Relaxed structures from a DFT study of an O vacancy near the interface of HfO2/SiO2 on Si(110)

They can include metastable forms and reference structures, such as a clean host or a free molecule. Learned potentials proposed many of the starting structures, and made any amorphous part.

A reaction's end (H5Hf34O129Si122, charge +1), relaxed in r2SCAN:
290
Lattice="10.8885 0 0 0 11.549 0 -0.6497 0.8591 35.8661" pbc="T T T"
Si 2.398 5.848 0.163
Si 6.702 7.966 0.249
Si 2.543 9.863 0.246
Si 6.757 3.953 0.325
Si 8.016 5.995 0.251
Si 1.183 7.906 0.315
Si 7.901 10.025 0.322
Si 1.222 0.221 0.545
Si 6.495 0.365 0.51
Si 8.097 2.04 0.499
Si 2.577 2.129 0.454
Si 1.1 3.937 0.521
Si 3.923 5.953 2.075
Si 5.3 7.899 2.176
Si 3.884 9.793 2.219
Si 5.352 4.059 2.258
Si 9.329 5.969 2.254
Si 10.718 7.906 2.275
Si 9.321 9.841 2.257
Si 5.178 0.198 2.391
Si 10.755 0.161 2.437
Si 9.427 2.09 2.404
Si 3.927 2.172 2.361
Si 10.688 4.046 2.431
Si 2.584 5.975 4.109
Si 6.633 0.175 4.237
Si 7.978 2.109 4.249
Si 6.653 4.061 4.218
Si 8.002 5.984 4.198
Si 1.182 7.88 4.204
Si 6.61 7.881 4.157
Si 2.56 9.784 4.192
Si 7.986 9.796 4.203
Si 1.239 0.175 4.292
Si 2.537 2.147 4.256
Si 1.199 4.077 4.296
Si 5.271 0.186 6.147
Si 5.278 4.051 6.132
Si 3.905 5.966 6.095
Si 9.351 5.976 6.134
Si 5.272 7.878 6.096
Si 10.733 7.881 6.148
Si 3.926 9.8 6.125
Si 9.351 9.798 6.14
Si 10.715 0.181 6.152
Si 3.925 2.124 6.152
Si 9.36 2.118 6.17
Si 10.715 4.056 6.212
Si 7.981 5.971 8.044
Si 6.601 7.875 8.033
Si 1.216 11.728 8.027
Si 2.563 2.119 8.073
Si 7.991 2.118 8.099
Si 1.199 4.038 8.138
Si 6.628 4.04 8.065
Si 2.571 5.95 8.073
Si 1.218 7.888 8.066
Si 2.575 9.807 8.066
Si 7.967 9.794 8.064
Si 6.624 11.739 8.069
Si 9.398 5.981 9.919
Si 10.683 11.712 9.866
Si 3.884 2.126 10.025
Si 9.393 2.108 10.01
Si 5.303 4.016 10.018
Si 3.907 5.917 10.045
Si -0.147 7.9 9.978
Si 5.239 7.869 9.962
Si 3.903 9.811 10.034
Si 9.338 9.798 9.982
Si 5.257 11.74 9.985
Si -0.173 4.058 10.073
Si 1.114 11.715 11.746
Si 6.837 4.008 11.838
Si 8.078 5.984 11.822
Si 6.678 7.857 11.805
Si 2.361 2.15 11.857
Si 1.242 7.851 11.886
Si 8.005 9.808 11.944
Si 6.648 11.755 11.87
Si 8.093 2.041 11.974
Si 2.546 5.923 12.016
Si 2.514 9.829 11.973
Si 1.027 4.055 12.13
Si 5.137 0.402 13.634
Si 3.812 2.304 13.62
Si 5.359 4.057 13.576
Si 5.359 7.976 13.713
Si -0.138 11.691 13.695
Si 9.289 5.997 13.824
Si -0.079 7.8 13.79
Si 9.463 9.681 13.835
Si 4.07 9.892 13.766
Si 4.055 5.964 13.855
Si 9.221 1.883 14.089
Si 10.429 3.973 14.136
O 1.237 11.825 14.67
H 5.842 0.665 14.892
H 8.305 6.202 14.927
O 6.337 8.325 14.994
O 3.251 2.727 15.157
O 0.821 7.903 15.207
O 5.608 3.893 15.255
O 8.756 9.317 15.3
O 8.242 1.474 15.388
O 3.484 5.422 15.352
O 3.79 9.687 15.399
O 0.209 4.174 15.687
Si 4.078 3.965 15.884
Si 7.275 9.213 15.949
O 6.86 10.774 16.151
Si 1.26 11.589 16.25
O 0.384 10.248 16.5
Si 7.63 0.585 16.615
Si 0.869 8.701 16.598
Si 3.414 9.925 16.926
O 0.584 1.302 16.964
O 2.694 11.386 16.964
Si -0.15 4.526 17.192
O 2.349 8.731 17.266
O 9.372 5.374 17.399
O 7.191 8.473 17.377
O 6.551 1.421 17.52
O 4.004 3.824 17.484
O 8.824 11.694 17.632
O -0.131 8.051 17.672
O 1.054 5.319 17.959
O 4.517 9.924 18.116
O 10.473 3.242 18.189
Si 0.511 1.93 18.415
Si 8.586 5.766 18.736
O 7.002 5.903 18.669
Si 6.537 1.809 19.095
O 1.919 2.402 19.119
O 8.961 7.324 19.214
Hf 6.816 7.973 19.203
Si 10.445 8.029 19.231
O 7.292 3.201 19.327
Hf 3.656 3.612 19.406
Si 1.308 5.661 19.523
Hf 9.132 11.131 19.478
O -0.057 0.972 19.606
O 5.024 2.031 19.736
H -0.075 3.968 19.726
O 4.722 7.902 19.677
Si 4.229 9.501 19.676
O 2.833 5.519 19.899
O 7.745 9.639 19.861
O 7.298 0.634 19.97
O 0.615 7.043 19.97
O 10.383 9.441 20.005
O 8.966 4.988 20.12
O 2.762 9.899 20.179
O 0.488 4.44 20.386
O 4.939 4.653 20.685
O 5.304 10.094 20.728
Hf 6.944 4.529 20.762
O 6.648 6.707 21.032
Hf 1.687 1.419 21.082
Hf 4.481 6.657 21.454
O 9.078 11.305 21.52
Hf 6.942 10.81 21.611
O 3.224 12.058 21.939
Hf 4.568 2.157 21.965
O 6.457 3.011 22.044
Hf 9.976 4.943 22.022
O 3.083 7.991 22.022
O 0.76 11.184 22.01
O 9.545 7.282 22.131
Hf 2.493 10.018 22.196
Hf 10.007 9.428 22.253
O 7.969 5.066 22.588
O 7.862 9.194 22.562
O 5.673 12.03 22.586
O 1.055 2.217 22.731
O 9.5 3.067 22.741
O 3.415 5.623 22.833
O 0.672 5.531 22.891
Hf 7.665 7.152 22.86
O 0.932 8.773 22.97
O 5.587 7.451 23.125
Hf 10.143 0.949 23.18
Hf 1.817 7.003 23.489
O 3.726 2.978 23.629
O 8.25 1.055 23.799
Hf 7.596 2.977 23.755
O 3.776 10.023 23.812
O 9.805 10.548 23.863
O 5.982 4.701 24.473
Hf 4.981 11.719 24.539
Hf 4.025 4.885 24.575
O 6.315 10.155 24.574
Hf 1.913 2.341 24.707
Hf 4.895 8.537 24.683
O 6.057 1.906 24.779
O 8.329 6.732 24.765
O 0.199 1.203 24.945
O 3.355 7.145 24.864
O 3.151 0.841 25.215
O 2.097 4.305 25.281
O 0.675 6.791 25.336
Hf 8.291 10.542 25.4
O 7.958 3.542 25.679
O 5.875 7.105 26.026
O 9.717 9.213 25.955
Hf 7.151 5.455 26.067
Hf 9.805 7.338 26.131
O 8.897 12.055 26.423
O 4.531 9.268 26.628
O 5.263 11.816 26.607
Hf 6.437 2.355 26.736
O 3.899 5.443 26.673
Hf 1.749 5.706 26.831
O 1.594 2.066 26.854
O 7.376 9.856 27.049
Hf -0.087 12.096 27.014
O 4.4 2.596 27.167
O 1.745 10.862 27.344
Hf 3.261 0.819 27.39
O 6.234 4.281 27.441
O 8.58 6.165 27.352
Hf 4.473 7.367 27.495
O 0.139 4.683 27.56
O 2.458 7.579 27.605
O -0.095 7.42 27.969
Hf 5.755 10.247 27.951
Hf 1.126 9.069 28.265
Hf 4.39 4.193 28.438
O -0.507 10.476 28.429
O 6.801 1.593 28.492
O -0.432 1.763 28.457
O 2.45 4.579 28.482
Hf 1.031 3.055 28.691
Hf 9.773 5.673 29
O 4.899 6.075 29.048
O 5.391 8.528 28.951
O 4.287 11.46 28.997
O 2.639 1.857 29.235
O 8.013 11.268 29.641
O 8.253 4.626 29.733
Si 9.497 10.635 29.796
Si 7.298 1.145 29.955
O 0.189 4.336 30.125
O 1.737 8.989 30.071
O 4.687 3.302 30.31
O 9.224 9.148 30.263
Hf 4.093 1.153 30.593
O 8.336 2.185 30.593
O 9.766 6.742 30.655
Hf 5.372 7.221 30.66
O -0.493 11.477 30.833
O 6.019 0.907 30.903
O 7.245 7.536 31.04
Si 8.172 3.728 31.07
Si 8.804 7.911 31.196
O 3.992 8.404 31.359
Si 2.396 8.481 31.487
O 0.428 2.295 31.605
Si 0.057 3.88 31.7
Si 5.195 4.038 31.723
O 4.847 5.591 31.721
O 6.791 3.875 31.884
O 1.803 7.024 31.872
Si -0.236 0.881 32.101
O 9.393 4.06 32.104
O 3.272 11.762 32.098
O 1.109 4.647 32.648
O 9.027 8.38 32.726
O 1.994 9.488 32.67
O 4.413 3.078 32.796
O 9.269 1.107 32.901
Si 2.267 11.013 33.13
O 0.839 11.756 33.079
Si 1.288 6.193 33.155
O -0.185 6.629 33.624
Si 9.588 7.697 34.062
Si 4.344 3.041 34.434
O 2.27 6.412 34.446
Si 8.96 1.145 34.484
O 2.742 10.95 34.687
O 8.413 6.906 34.842
O 8.138 2.485 34.898
O 2.798 3.055 34.904
O 5.109 4.395 34.922
H 5.142 8.799 34.929
O 8.182 11.321 34.882
O 5.026 1.674 34.985
O -0.62 8.838 34.984
O -0.503 1.254 35.198
H -0.497 4.626 35.248

A reaction's end (H5Hf34O129Si122, charge +1), relaxed in HSE06:
290
Lattice="10.8885 0 0 0 11.549 0 -0.6497 0.8591 35.8661" pbc="T T T"
Si 2.402 5.857 0.191
Si 8.022 6.003 0.295
Si 1.18 7.911 0.334
Si 6.716 7.977 0.274
Si 2.55 9.863 0.262
Si 7.909 10.041 0.343
Si 6.769 3.963 0.362
Si 6.506 0.383 0.53
Si 2.591 2.139 0.481
Si 8.113 2.05 0.528
Si 1.238 0.226 0.57
Si 1.114 3.944 0.554
Si 3.933 5.964 2.093
Si 5.31 7.908 2.194
Si 3.895 9.8 2.232
Si 5.357 4.068 2.281
Si 9.342 5.981 2.284
Si 10.723 7.92 2.294
Si 9.332 9.857 2.274
Si 5.186 0.207 2.407
Si 9.442 2.1 2.43
Si 3.936 2.179 2.388
Si 10.77 0.172 2.459
Si 10.698 4.058 2.457
Si 2.594 5.988 4.12
Si 6.644 0.186 4.248
Si 6.665 4.072 4.232
Si 8.011 5.996 4.216
Si 1.194 7.893 4.214
Si 6.622 7.893 4.169
Si 2.572 9.795 4.203
Si 7.996 9.809 4.214
Si 1.252 0.186 4.312
Si 7.987 2.119 4.266
Si 2.545 2.159 4.276
Si 1.212 4.09 4.315
Si 5.288 4.063 6.137
Si 3.918 5.979 6.098
Si 9.364 5.988 6.143
Si 5.284 7.891 6.102
Si 3.94 9.813 6.13
Si 9.363 9.81 6.145
Si 5.282 0.199 6.151
Si 10.724 0.193 6.165
Si 3.939 2.136 6.162
Si 9.371 2.129 6.182
Si 10.725 4.068 6.224
Si 10.743 7.894 6.153
Si 1.232 0.194 8.033
Si 7.991 5.984 8.045
Si 6.614 7.889 8.032
Si 6.635 0.204 8.067
Si 2.576 2.131 8.078
Si 8.002 2.13 8.107
Si 1.214 4.049 8.142
Si 6.641 4.052 8.061
Si 2.581 5.963 8.067
Si 1.233 7.902 8.063
Si 2.586 9.822 8.066
Si 7.978 9.809 8.064
Si 9.421 5.995 9.905
Si 10.705 11.729 9.873
Si 3.894 2.137 10.028
Si 9.408 2.12 10.013
Si 5.31 4.027 10.002
Si 3.917 5.93 10.031
Si -0.134 7.917 9.969
Si 5.247 7.884 9.951
Si 3.912 9.826 10.03
Si 9.358 9.817 9.972
Si 5.266 11.753 9.976
Si -0.159 4.069 10.07
Si 6.863 4.021 11.796
Si 8.097 5.995 11.796
Si 6.71 7.873 11.771
Si 1.125 11.735 11.762
Si 2.375 2.169 11.864
Si 1.247 7.867 11.877
Si 8.028 9.823 11.925
Si 6.663 11.766 11.851
Si 8.105 2.05 11.974
Si 2.544 5.937 11.985
Si 2.52 9.843 11.966
Si 1.031 4.067 12.126
Si 5.385 4.101 13.521
Si 5.153 0.423 13.611
Si 3.849 2.341 13.609
Si 5.39 8 13.665
Si 4.096 9.909 13.736
Si -0.14 11.701 13.706
Si 4.077 6.004 13.787
Si 9.287 5.993 13.802
Si -0.08 7.789 13.778
Si 9.477 9.683 13.821
Si 9.212 1.891 14.104
Si 10.437 3.981 14.137
O 1.218 11.826 14.691
H 5.874 0.667 14.861
H 8.3 6.202 14.898
O 6.351 8.322 14.963
O 3.318 2.786 15.15
O 5.657 3.973 15.198
O 0.814 7.848 15.194
O 3.523 5.487 15.295
O 8.752 9.332 15.275
O 8.229 1.478 15.401
O 3.848 9.668 15.366
O 0.232 4.201 15.662
Si 4.135 4.05 15.822
Si 7.276 9.215 15.922
O 6.85 10.77 16.134
Si 1.271 11.531 16.259
O 0.413 10.177 16.475
Si 7.596 0.586 16.615
Si 0.901 8.636 16.585
Si 3.446 9.88 16.887
O 2.722 11.331 16.927
O 0.604 1.195 17.034
Si -0.147 4.478 17.189
O 2.399 8.671 17.202
O 7.196 8.47 17.347
O 4.082 3.948 17.433
O 9.387 5.357 17.364
O 6.488 1.393 17.519
O 8.771 11.693 17.65
O -0.067 8.003 17.69
O 1.048 5.219 18.003
O 10.419 3.157 18.066
O 4.525 9.882 18.102
Si 0.489 1.934 18.427
Si 8.623 5.723 18.713
O 7.031 5.857 18.654
Si 6.467 1.778 19.094
O 1.938 2.347 19.114
O 8.964 7.297 19.175
Hf 6.838 7.917 19.156
Si 10.464 7.974 19.237
O 7.227 3.157 19.326
Hf 3.641 3.694 19.28
Hf 9.087 11.11 19.478
O -0.096 0.984 19.632
Si 1.229 5.51 19.604
O 4.937 2.043 19.742
O 4.759 7.882 19.672
Si 4.214 9.459 19.652
O 2.819 5.508 19.838
O 7.685 9.615 19.873
O 7.212 0.6 19.969
O 0.572 6.951 19.991
O 10.348 9.413 19.974
O 8.975 4.943 20.088
O 2.725 9.796 20.126
O 0.579 4.342 20.506
O 4.946 4.653 20.603
Hf 6.969 4.533 20.727
O 5.208 10.098 20.758
O 6.651 6.67 21.014
Hf 1.555 1.389 21.082
H 2.998 2.905 21.117
Hf 4.47 6.629 21.431
O 9.016 11.279 21.513
Hf 6.889 10.751 21.601
O 3.182 0.535 21.731
Hf 10.079 4.661 21.935
Hf 4.623 2.123 21.954
O 6.436 3.01 22.044
O 3.095 7.975 22.022
O 0.731 11.221 21.959
O 9.522 7.425 22.103
Hf 2.497 9.984 22.133
Hf 9.958 9.411 22.218
O 8.052 5.01 22.519
O 7.78 9.19 22.578
O 5.625 12.039 22.603
O 9.452 2.89 22.731
O 1.031 2.196 22.771
O 3.348 5.589 22.785
Hf 7.707 7.099 22.816
O 0.939 8.792 22.903
O 0.5 5.551 22.994
O 5.587 7.387 23.104
Hf 10.108 0.885 23.242
Hf 1.757 6.983 23.452
O 3.724 2.935 23.588
Hf 7.571 2.917 23.767
O 3.772 10.036 23.751
O 8.211 0.978 23.871
O 9.791 10.498 23.867
O 5.963 4.679 24.446
Hf 4.004 4.896 24.537
Hf 4.876 8.503 24.626
O 6.275 10.136 24.59
Hf 4.959 11.694 24.575
Hf 1.905 2.32 24.722
O 8.321 6.691 24.741
O 6.03 1.887 24.793
O 3.334 7.109 24.811
O 0.202 1.179 24.974
O 3.132 0.823 25.227
O 2.109 4.287 25.262
O 0.695 6.808 25.345
Hf 8.267 10.526 25.405
O 7.932 3.522 25.662
Hf 7.133 5.446 26.029
O 5.852 7.092 25.987
O 9.652 9.167 25.955
Hf 9.795 7.302 26.11
O 8.921 12.011 26.438
O 4.506 9.241 26.584
O 5.23 11.816 26.624
O 3.889 5.433 26.654
Hf 6.414 2.353 26.75
Hf 1.75 5.693 26.82
O 1.59 2.065 26.869
Hf -0.088 12.086 27.044
O 7.34 9.883 27.065
O 4.394 2.583 27.205
O 8.572 6.137 27.324
Hf 3.238 0.821 27.415
O 6.218 4.279 27.421
O 1.734 10.849 27.359
Hf 4.456 7.353 27.469
O 0.14 4.686 27.564
O 2.445 7.557 27.598
Hf 5.7 10.228 27.928
O -0.118 7.417 27.959
Hf 1.111 9.051 28.274
Hf 4.39 4.2 28.446
O 6.829 1.603 28.492
O -0.429 1.772 28.468
O 2.451 4.57 28.473
O -0.496 10.47 28.47
Hf 1.025 3.063 28.706
O 5.34 8.52 28.931
Hf 9.758 5.68 28.993
O 4.895 6.08 29.032
O 4.271 11.453 29.004
O 2.626 1.848 29.251
O 8.248 4.626 29.729
O 8.049 11.291 29.669
Si 9.524 10.658 29.842
Si 7.311 1.152 29.958
O 0.185 4.357 30.129
O 1.739 8.96 30.069
O 4.673 3.305 30.327
O 9.257 9.188 30.351
Hf 4.096 1.152 30.598
O 8.325 2.199 30.616
O 9.718 6.759 30.636
Hf 5.358 7.236 30.649
O 6.019 0.906 30.884
O -0.46 11.513 30.859
O 7.221 7.598 31.02
Si 8.166 3.744 31.073
Si 8.784 7.928 31.216
O 3.984 8.407 31.37
Si 2.391 8.493 31.497
O 0.426 2.33 31.621
Si 0.05 3.91 31.706
Si 5.19 4.053 31.732
O 4.845 5.603 31.705
O 6.786 3.9 31.88
O 1.794 7.05 31.912
Si -0.218 0.914 32.128
O 9.386 4.088 32.101
O 3.299 11.781 32.123
O 1.103 4.672 32.654
O 1.989 9.528 32.652
O 4.425 3.114 32.827
O 8.987 8.336 32.762
O 9.291 1.124 32.934
Si 2.283 11.035 33.142
O 0.873 11.806 33.097
Si 1.285 6.206 33.186
O -0.188 6.625 33.658
Si 9.58 7.683 34.096
Si 8.973 1.154 34.514
Si 4.362 3.068 34.463
O 2.266 6.421 34.474
O 2.743 10.938 34.7
O 8.163 2.496 34.936
O 2.821 3.078 34.942
O 8.42 6.896 34.892
H 5.166 8.805 34.948
O 8.182 11.337 34.901
O 5.045 1.7 35.008
O 5.129 4.416 34.954
O -0.619 8.831 35.002
O -0.494 1.242 35.232
H -0.479 4.633 35.28

A reaction's end (H5Hf34O129Si122, charge +1), relaxed in HSE06:
290
Lattice="10.8885 0 0 0 11.549 0 -0.6497 0.8591 35.8661" pbc="T T T"
Si 2.407 5.857 0.191
Si 8.026 6.007 0.29
Si 1.19 7.912 0.339
Si 6.719 7.98 0.276
Si 2.555 9.867 0.261
Si 7.914 10.042 0.341
Si 6.774 3.966 0.363
Si 6.512 0.383 0.531
Si 2.594 2.137 0.486
Si 8.116 2.053 0.532
Si 1.24 0.226 0.571
Si 1.119 3.944 0.554
Si 3.939 5.961 2.093
Si 5.315 7.905 2.195
Si 3.902 9.798 2.229
Si 5.363 4.065 2.282
Si 9.349 5.979 2.279
Si 10.731 7.917 2.296
Si 9.338 9.852 2.272
Si 5.193 0.204 2.408
Si 9.448 2.098 2.432
Si 3.943 2.176 2.389
Si 10.773 0.168 2.459
Si 10.704 4.055 2.458
Si 2.602 5.98 4.122
Si 6.652 0.178 4.248
Si 6.671 4.066 4.233
Si 8.018 5.989 4.213
Si 1.202 7.886 4.217
Si 6.629 7.886 4.169
Si 2.579 9.788 4.201
Si 8.004 9.801 4.214
Si 1.259 0.178 4.31
Si 7.994 2.113 4.266
Si 2.552 2.151 4.277
Si 1.219 4.083 4.315
Si 5.296 4.052 6.139
Si 3.926 5.968 6.101
Si 9.372 5.977 6.14
Si 5.292 7.88 6.103
Si 3.948 9.801 6.128
Si 9.372 9.799 6.145
Si 5.29 0.188 6.151
Si 10.732 0.181 6.163
Si 3.947 2.125 6.162
Si 9.38 2.119 6.18
Si 10.734 4.057 6.225
Si 10.752 7.882 6.156
Si 8.001 5.968 8.043
Si 6.624 7.873 8.032
Si 1.24 11.727 8.031
Si 2.585 2.116 8.077
Si 8.012 2.116 8.104
Si 1.223 4.035 8.142
Si 6.65 4.037 8.064
Si 2.591 5.948 8.072
Si 1.242 7.886 8.066
Si 2.596 9.806 8.063
Si 7.988 9.793 8.064
Si 6.646 11.737 8.067
Si 9.429 5.976 9.904
Si -0.176 11.708 9.87
Si 3.905 2.119 10.025
Si 9.421 2.103 10.006
Si 5.32 4.008 10.007
Si 3.928 5.911 10.038
Si -0.123 7.895 9.974
Si 5.258 7.864 9.951
Si 3.926 9.806 10.024
Si 9.368 9.794 9.974
Si 5.278 11.735 9.976
Si -0.147 4.052 10.072
Si 6.868 3.998 11.805
Si 8.1 5.973 11.792
Si 6.711 7.849 11.779
Si 1.142 11.708 11.752
Si 6.678 11.747 11.849
Si 2.385 2.146 11.858
Si 1.263 7.84 11.882
Si 8.032 9.799 11.925
Si 8.121 2.032 11.964
Si 2.565 5.912 12.001
Si 2.534 9.817 11.956
Si 1.047 4.048 12.127
Si 5.396 4.058 13.541
Si 5.166 0.393 13.605
Si 3.856 2.305 13.606
Si 5.391 7.964 13.677
Si 4.104 9.88 13.727
Si -0.118 11.67 13.694
Si 4.089 5.958 13.82
Si 9.294 5.974 13.793
Si -0.073 7.769 13.777
Si 9.483 9.659 13.817
Si 9.253 1.872 14.076
Si 10.455 3.972 14.136
O 1.232 11.787 14.688
H 5.88 0.636 14.861
H 8.31 6.179 14.893
O 6.354 8.3 14.97
O 3.317 2.735 15.143
O 5.663 3.908 15.213
O 0.802 7.83 15.204
O 3.542 5.427 15.323
O 8.763 9.293 15.272
O 8.278 1.44 15.367
O 3.833 9.655 15.353
O 0.228 4.214 15.668
Si 4.142 3.978 15.855
Si 7.287 9.191 15.922
O 6.878 10.751 16.121
Si 1.27 11.516 16.262
O 0.409 10.164 16.489
Si 7.655 0.555 16.584
Si 0.895 8.621 16.593
Si 3.439 9.86 16.877
O 2.718 11.311 16.935
O 0.6 1.192 17.016
Si -0.16 4.482 17.194
O 2.397 8.651 17.199
O 9.38 5.371 17.375
O 7.194 8.459 17.354
O 6.575 1.404 17.473
O 4.082 3.842 17.454
O 8.825 11.646 17.619
O -0.059 7.987 17.711
O 10.385 3.15 18.046
O 1.035 5.207 18.027
O 4.526 9.851 18.082
Si 0.475 1.94 18.406
Si 8.617 5.735 18.726
O 7.025 5.876 18.676
Si 6.554 1.793 19.039
O 1.91 2.393 19.072
O 8.959 7.307 19.19
Hf 6.834 7.938 19.17
O 7.261 3.195 19.294
Hf 3.602 3.658 19.34
Si 10.468 7.966 19.257
Hf 9.155 11.123 19.462
O -0.078 0.999 19.628
Si 1.225 5.495 19.623
Si 4.212 9.447 19.636
O 5.021 1.993 19.677
O 4.731 7.861 19.673
O 7.303 0.621 19.924
O 2.815 5.512 19.873
O 7.745 9.616 19.859
O 0.555 6.927 20.019
O 10.388 9.408 19.993
O 8.978 4.959 20.104
O 2.743 9.823 20.137
O 0.591 4.314 20.528
Hf 6.955 4.532 20.728
O 4.926 4.609 20.672
O 5.268 10.083 20.678
O 6.618 6.676 21.031
Hf 1.636 1.52 21.073
Hf 4.427 6.62 21.421
Hf 6.929 10.749 21.546
O 9.043 11.278 21.513
Hf 4.647 2.049 21.746
O 3.191 12.067 21.812
Hf 10.064 4.647 21.933
O 6.472 2.97 22.002
O 3.08 7.984 22.03
O 0.749 11.249 22.017
O 9.502 7.434 22.11
Hf 2.467 10.026 22.134
Hf 9.955 9.417 22.22
O 8.04 5.007 22.529
O 7.757 9.196 22.582
O 5.654 11.984 22.558
O 9.44 2.87 22.709
O 1.047 2.262 22.794
H 3.123 3.673 22.773
O 3.289 5.608 22.821
Hf 7.69 7.101 22.811
O 0.916 8.794 22.908
O 0.465 5.554 23.008
O 5.55 7.349 23.143
Hf 10.135 0.887 23.208
O 3.641 3.114 23.394
Hf 1.72 6.997 23.446
Hf 7.554 2.89 23.732
O 3.751 10.044 23.776
O 8.217 0.968 23.889
O 9.794 10.507 23.874
O 5.942 4.692 24.462
Hf 4.951 11.7 24.51
Hf 4.047 5.153 24.649
Hf 4.89 8.546 24.628
O 6.267 10.147 24.602
O 5.955 1.927 24.732
O 8.306 6.719 24.748
Hf 1.846 2.381 24.757
O 3.308 7.168 24.826
O 0.179 1.219 24.98
O 3.158 0.959 25.159
O 2.174 4.353 25.279
O 0.684 6.822 25.351
Hf 8.275 10.561 25.382
O 7.899 3.513 25.647
Hf 7.15 5.437 26.023
O 5.798 7.048 25.971
O 9.664 9.201 25.976
Hf 9.784 7.334 26.104
O 8.912 12.027 26.45
O 4.53 9.258 26.594
O 5.206 11.842 26.587
Hf 6.358 2.373 26.712
O 3.853 5.506 26.73
O 1.57 2.093 26.873
Hf 1.714 5.748 26.871
O 7.339 9.898 27.041
Hf -0.104 12.105 27.046
O 4.361 2.621 27.215
O 8.569 6.164 27.326
O 1.733 10.876 27.335
Hf 3.235 0.853 27.398
O 6.19 4.302 27.408
Hf 4.468 7.402 27.506
O 0.125 4.684 27.57
O 2.459 7.609 27.622
O -0.078 7.398 27.94
Hf 5.72 10.27 27.923
Hf 1.107 9.08 28.268
O 6.809 1.627 28.452
O -0.439 1.782 28.479
Hf 4.377 4.238 28.468
O 2.432 4.593 28.507
O -0.498 10.486 28.471
Hf 1.011 3.076 28.723
Hf 9.745 5.695 28.996
O 5.373 8.564 28.952
O 4.262 11.485 28.98
O 4.905 6.11 29.061
O 2.614 1.858 29.246
O 8.035 11.322 29.628
O 8.228 4.659 29.737
Si 9.502 10.678 29.831
Si 7.297 1.184 29.92
O 0.164 4.379 30.132
O 1.714 8.985 30.071
O 4.656 3.329 30.336
O 9.204 9.211 30.329
Hf 4.083 1.169 30.589
O 8.308 2.226 30.59
O 9.717 6.793 30.624
Hf 5.356 7.259 30.678
O 6.01 0.928 30.85
O -0.486 11.521 30.859
Si 8.15 3.764 31.073
O 7.217 7.601 31.067
Si 8.779 7.951 31.221
O 3.963 8.429 31.363
Si 2.371 8.509 31.495
O 0.411 2.343 31.599
Si 0.035 3.924 31.706
Si 5.178 4.07 31.744
O 4.836 5.622 31.725
O 6.773 3.912 31.884
O 1.782 7.061 31.908
Si -0.228 0.928 32.121
O 9.372 4.098 32.102
O 3.296 11.783 32.11
O 1.095 4.679 32.651
O 1.97 9.54 32.652
O 4.417 3.12 32.831
O 9.019 8.371 32.758
O 9.286 1.145 32.931
Si 2.277 11.048 33.136
O 0.872 11.829 33.081
Si 1.28 6.215 33.184
O -0.193 6.63 33.658
Si 9.585 7.699 34.095
Si 8.975 1.16 34.515
Si 4.363 3.069 34.469
O 2.265 6.426 34.469
O 2.738 10.951 34.693
O 8.168 2.502 34.94
O 2.822 3.077 34.945
O 8.412 6.915 34.875
H 5.169 8.807 34.949
O 8.184 11.341 34.896
O 5.049 1.701 35.008
O 5.132 4.417 34.956
O -0.611 8.836 35.008
O -0.489 1.239 35.227
H -0.472 4.633 35.279
